Experimentally, ZnO (P63mc) has a band gap of 3.2 eV (bulk).
Q: What does DFT (LDA) give for ZnO?
A: The calculated minimum direct band gap is 0.786 eV.